DFT results

With rev-vdW-DF2, we obtain for the reaction Ti(CH3CH(CH2)CH3)(N(CH3)2)2Cl* → Ti(N(CH3)2)2Cl* + CH3CH(CH2)CH3* on Al-terminated Al3Ti(110) a transition-state Ti–C bond length for the bond being broken of 2.51 Å, an imaginary frequency of the transition state (magnitude, rigid slab) of 88 cm-1, a net charge on the adsorbate at the saddle point (Bader partitioning) of -1.31 e and a ZPE difference between transition state and initial state of -0.06 eV. Calculations on the reaction Ti(C2H4)Br3* → TiBr3* + C2H4* on Al-terminated γ-TiAl(110) with rev-vdW-DF2 yield a transition-state Ti–C bond length for the bond being broken of 3.83 Å, an imaginary frequency of the transition state (magnitude, rigid slab) of 53 cm-1, a net charge on the adsorbate at the saddle point (Bader partitioning) of -2.22 e and a ZPE difference between transition state and initial state of -0.02 eV. Calculations on the reaction Ti(CH3)* + H* → Ti* + CH4* on N/Ti-terminated TiN(100) with rev-vdW-DF2 (remark: the saddle is only one stage's, and another may be higher; DFT didn't follow the whole path) yield a transition-state Ti–C bond length for the bond being broken of 2.12 Å, a C···H distance in the TS geometry (bond making) of 1.49 Å, an imaginary frequency of the transition state (magnitude, rigid slab) of 1018 cm-1, a net charge on the adsorbate at the saddle point (Bader partitioning) of 0.35 e and a ZPE difference between transition state and initial state of 0.02 eV. Calculations on the reaction Ti(N(CH3)2)3(Cp)* → Ti(N(CH3)2)3* + (Cp)* on Si-terminated TiSi(210) (axes b < c < a) with rev-vdW-DF2 yield a transition-state Ti–C bond length for the bond being broken of 2.48 Å, an imaginary frequency of the transition state (magnitude, rigid slab) of 18 cm-1, a net charge on the adsorbate at the saddle point (Bader partitioning) of -0.24 e and a ZPE difference between transition state and initial state of -0.01 eV.